DFT results

PBEsol on HSE06 geometries predicts that F at an interstitial site paired with C at the O position in α-quartz SiO2 [P3_221] (charge 0, spin 1/2, about C1 symmetry, nucleus: O with 2 Si at 1.61 Å, 2.77 Å from the atom with the most spin) has an isotropic ¹⁷O hyperfine coupling a of -6.51 MHz, an axial ¹⁷O hyperfine coupling b (A∥ = a + 2b) of -3.15 MHz, a quadrupole coupling eQVzz/h of ¹⁷O of -4.55 MHz and a net spin on the atom (in its Voronoi cell) of 0.021 electrons. r²SCAN + T-matrix and Boltzmann transport predicts that vanadium at the Ga position in 3C-GaP (neutral defect with 2 unpaired electrons, concentration 1 × 10²⁰ cm⁻³) (remark: this method missed its lab check; leaves out scattering by the defect's spin or reorientation) has a lattice thermal conductivity at 300 K (free paths limited by boundaries to 20 nm) of 7.27 W/(m K), a lattice thermal conductivity at 300 K (free paths limited by boundaries to 100 nm) of 17.9 W/(m K) and a lattice thermal conductivity at 300 K (free paths limited by boundaries to 1000 nm) of 39.7 W/(m K). transition-state theory on ωB97M-V//r²SCAN+rVV10 predicts that the reaction [C5HF6O2]* + MoO2Cl2 → Cl* + [C5HF6O2]MoO2Cl at a full inhibitor layer of hexafluoroacetylacetone (enol) (bound by Hhfac + OH* → C5HO2F6* + H2O; 2.7 per nm²), less one molecule per cell, on OH-terminated amorphous Al2O3 (7.2 OH nm⁻²) (10 Pa gas pressure, 1.11 nm² cell) (remark: not checked against measurements; from a constrained structure, not a true saddle; one patch of a glass that a learned potential made; the constraint may raise the top; the products lie above the transition state; the slab has a lower form; with estimated vibrations) has a log10 of the rate constant of the reaction from the adsorbed state in s⁻¹ (400 °C) of 4.1. HSE06 hybrid DFT gives a vacancy of Si next to interstitial H in diamond cubic Si [Fd-3m] (charge 0, spin 1/2, about Cs symmetry, nucleus: H with 1 Si at 1.49 Å, part of the defect, 2.85 Å from the atom with the most spin) a principal ¹H hyperfine value (smallest in size) of -2.72 MHz, a principal ¹H hyperfine value (middle in size) of -3.54 MHz and a principal ¹H hyperfine value (largest in size) of 8.83 MHz. RPBE ΔSCF on r²SCAN+rVV10 geometries gives an F atom (bonded to 2 W of the surface) of the adsorbed product of the step MoF6 → MoF5* + F* on bare W(110) (coverage 0.88 per nm²) (remark: its lab check passed, but had no case like this; the product may have lower forms) a core-level F 1s binding energy (from the Fermi level, calibrated to one measured line) of 684.28 eV. DD-r²SCAN predicts that an O-site vacancy in HfZrO4 [Pc] (at an O site coordinated by 2 Hf and 1 Zr (mean distance 2.11 Å), magnetic moment 0 μB in charge state +2 and 1 μB in charge state +1) (remark: such values missed their lab check) has a relaxation energy (charge +2, from the geometry of charge +1) of 1.21 eV, a Huang Rhys factor (charge +2, from the geometry of charge +1) of 39, an effective phonon energy (charge +2, along the +2/+1 configuration coordinate) of 26 meV, a relaxation energy (charge +1, from the geometry of charge +2) of 1.21 eV, a Huang Rhys factor (charge +1, from the geometry of charge +2) of 39 and an effective phonon energy (charge +1, along the +2/+1 configuration coordinate) of 26 meV. rev-vdW-DF2//r²SCAN+rVV10 predicts that the reaction SiMe2(nBu)(NMe2) → C8H20NSi* + H* (by C-H scission, with the H going to the surface's N; SiMe2(nBu)(NMe2) = butyl(dimethylamino)dimethylsilane) on clean TiN(100) surface (supercell area of 1.16 nm²) (remark: not checked against measurements) has a reaction energy (from the separated reactants to the adsorbed products) of -0.35 eV. RPBE//rev-vdW-DF2 gives BHCl* → BCl* + H* on Ru(0001) (remark: the top lies below the separated reactants or products) an activation barrier from the adsorbed reactant of -0.11 eV.